AbA BcB-stacked Janus bilayer WSSe (Se-W-S/S-W-Se), compressive normal stress of 4 GPa across the layers, letters run bottom to top, capital letters denote anions
functional: HSE06 on r²SCAN+rVV10 geometries
remark: not checked against measurements
energy separation of the two uppermost valence bands at the K point: 123 meV
atom-averaged electrostatic potential of the upper layer minus that of the lower layer: -111.5 mV

amorphous Ga-Zn oxide (Ga:Zn = 5:1), O atom (neighbours Ga at 1.84 Å (which has 4 O), Ga at 1.86 Å (4 O), Ga at 2.16 Å (5 O), Zn at 2.29 Å (5 O)), defect-free, quenched sample 2, 1 eV broadening, energy scale calibrated to ZnO's measured peak
functional: r²SCAN with half a core hole
remark: not checked against measurements; a learned potential made the glass
O K-edge absorption cross section at the 1st of 2 peaks: 1.23 Mb
O K-edge absorption cross section at the 2nd of 2 peaks: 1.24 Mb

NH3/Rh(211) with 1.7 EtCp nm⁻² preadsorbed, supercell area of 1.78 nm²
functional: rev-vdW-DF2
remark: this method missed its lab check on clean surfaces; the clean surface's cell may differ in width
change in adsorption energy relative to the clean surface (positive = weaker binding): 0.22 eV

Ge(110), with one H on each top Ge atom, etch step (*Ge)(*GeH)2GeH + NF2(g) → (*Ge)(*GeH)2Ge• + NHF2(g) (NF2• taking H), 1.36 nm² cell
functional: r²SCAN+rVV10
N-H distance at the transition state (a bond that the reaction forms): 1.48 Å
scissile Ge–H bond length in the transition structure: 1.67 Å
lower bound on the imaginary frequency of the transition state: 916 1/cm

cubic ruthenium monoaluminide (Pm-3m), La_Ru, Δμi ≤ 0 and vacancy E_f ≥ 0 as the only bounds on the rich limits, no limits from other compounds
functional: optB86b-vdW on r²SCAN geometries
remark: not checked against measurements
solution energy of La under Ru-rich conditions, relative to bulk La: 2.76 eV
solution energy of La under Al-rich conditions, relative to bulk La: 1.50 eV

amorphous mixed oxide of indium, gallium and zinc in the atomic proportions 2:1:2, O atom (bonded to 1 In and 2 Ga; to 2 In and 2 Ga without the defect; 3.16 Å from the defect) at an O vacancy (charge +2; the missing O was bonded to 1 In, 1 Ga and 1 Zn; nearest metals Ga at 1.9 Å, Zn at 2.0 Å, In at 2.6 Å, Ga at 3.3 Å and Ga at 3.3 Å)
functional: LAK on r²SCAN geometries
remark: such values missed their lab check; a learned potential made the glass; includes a lasting rearrangement of the glass
NQCC C_Q for ¹⁷O: 4.94 MHz

gaseous Cu(dmae)2, name: bis(2-dimethylaminoethoxo)copper
functional: G0W0@ωB97X-D3(BJ)//ωB97X-D3(BJ)
remark: not checked against measurements
ionisation energy of occupied level 13, counted from the highest, degenerate levels grouped: 11.0 eV
ionisation energy of occupied level 14, counted from the highest, degenerate levels grouped: 11.2 eV
ionisation energy of occupied level 15, counted from the highest, degenerate levels grouped: 11.3 eV
ionisation energy of occupied level 16, counted from the highest, degenerate levels grouped: 11.7 eV
ionisation energy of occupied level 17, counted from the highest, degenerate levels grouped: 12.4 eV
ionisation energy of occupied level 18, counted from the highest, degenerate levels grouped: 12.4 eV

amorphous gallium zinc oxide with an atomic Ga:Zn ratio of 1:1, O atom (of a hydroxyl; neighbours Zn at 1.91 Å (which has 4 O), Zn at 1.99 Å (3 O); H at 0.969 Å; 0.97 Å from the defect) at interstitial H (charge -1; as a hydroxyl; nearest metals Zn at 2.5 Å, Zn at 2.6 Å, Zn at 3.0 Å, Ga at 3.0 Å and Zn at 3.2 Å)
functional: LAK ΔSCF on r²SCAN geometries
remark: a learned potential made the glass; metals trap two of the electrons; without the cell's charged background, about 0.2 eV higher per unit of positive charge
EB(O 1s) − ⟨EB(O 1s, defect-free film)⟩: 1.13 eV